{"formula": "loss of one H atom from adsorbed CH3CH(CH3)OH to the Ru(0001) surface, leaving CH3C(CH3)OH* and H*, at a CH3 precoverage of 5.9 per nm²", "case": "surface cell area 1.02 nm²", "xc": "harmonic transition-state theory on r2SCAN+rVV10//rev-vdW-DF2", "remark": "the same calculation in rev-vdW-DF2 missed its lab check on clean surfaces' barriers; may be too fast, as any rise to the separated fragments isn't counted", "200 °C forward rate constant, log10(k/s⁻¹)": -0.7, "300 °C forward rate constant, log10(k/s⁻¹)": 1.5, "400 °C forward rate constant, log10(k/s⁻¹)": 3.0, "log10 of the reactive sticking probability at 300 °C, assuming no blocking by the layer": -9.5}
{"formula": "reaction Mo((CH3)3CN)2(N(CH3)2)2* → Mo((CH3)3CN)2(CH3NCH2)(N(CH3)2)* + H* on Mo(110) precovered with 5.7 CH3 per nm²", "case": "surface cell area 1.75 nm²", "xc": "harmonic transition-state theory on optB88-vdW//rev-vdW-DF2", "remark": "the same calculation in rev-vdW-DF2 missed its lab check on clean surfaces' barriers; getting through the layer probably has a higher barrier; may be too fast, as any rise to the separated fragments isn't counted", "200 °C forward rate constant, log10(k/s⁻¹)": -4.1, "300 °C forward rate constant, log10(k/s⁻¹)": -2.4, "400 °C forward rate constant, log10(k/s⁻¹)": -1.2, "log10 of the reactive sticking probability at 300 °C, assuming no blocking by the layer": -12.0}
{"formula": "splitting of RhCl(CO)2* into RhCl(CO)* and CO* on the (211) face of rhodium with preadsorbed silicon at 3.7 × 10¹⁴ cm⁻²", "case": "surface cell area 1.07 nm²", "xc": "harmonic transition-state theory on optB88-vdW//rev-vdW-DF2", "remark": "the same calculation in rev-vdW-DF2 missed its lab check on clean surfaces' barriers; a bond is so stretched that an adsorbate may be little more than its pieces; a ligand is bound by another atom than usual; an adsorbed state may be short-lived; it may split as it lands; may be too fast, as any rise to the separated fragments isn't counted", "200 °C forward rate constant, log10(k/s⁻¹)": 12.3, "300 °C forward rate constant, log10(k/s⁻¹)": 12.3, "400 °C forward rate constant, log10(k/s⁻¹)": 12.4}
{"formula": "decomposition of surface-bound SiHF to surface-bound SiH and fluorine adatom on Ir(100)", "xc": "harmonic transition-state theory on optB88-vdW//rev-vdW-DF2", "remark": "the same calculation in rev-vdW-DF2 missed its lab check on barriers", "200 °C forward rate constant, log10(k/s⁻¹)": -2.1, "300 °C forward rate constant, log10(k/s⁻¹)": 0.4, "400 °C forward rate constant, log10(k/s⁻¹)": 2.2, "log10 of the reverse reaction rate per site in s⁻¹ at unit coverages and 300 °C": 3.3}